[HSE06] YNiAl2 (Cmmm), (100) surface, 10.4 Å film: mean density of states in a window of roughly ±0.2 eV centred on EF = 0.614 states/eV per atom
[PBEsol] LaCu2P2 (P4/nmm, tetragonal), (100) facet, 6.3 Å film: mean density of states in a window of roughly ±0.2 eV centred on EF = 0.410 states/eV per atom
[r²SCAN] ThIrBi, (110)-oriented film, about 7 Å thick, with Sc for the outermost Th: mean density of states in a window of roughly ±0.2 eV centred on EF = 0.866 states/eV per atom
[r²SCAN] YScPd2 (Fm-3m, cubic): mean density of states in a window of roughly ±0.2 eV centred on EF = 0.602 states/eV per atom, avg. Fermi velocity vF = 6.642 10⁵ m/s
[LDA] GeBiGaTe4 (R3m, rhombohedral): mean density of states in a window of roughly ±0.2 eV centred on EF = 0.289 states/eV per atom
[r²SCAN+rVV10] RhPd4Ni4 (I4/mmm, tetragonal), (100) facet, 7.9 Å film: mean density of states in a window of roughly ±0.2 eV centred on EF = 0.745 states/eV per atom, spin polarisation near the Fermi level = -62.72 %, largest on-site spin moment = 1.095 μB
[r²SCAN] YCo2Ge2 (I4/mmm): mean density of states in a window of roughly ±0.2 eV centred on EF = 0.516 states/eV per atom
[HSEsol+SOC] Y2PtTe, (11-20)-oriented film, about 10 Å thick (on the ordered crystal's own axes), with Pd for the outermost Pt: mean density of states in a window of roughly ±0.2 eV centred on EF = 0.427 states/eV per atom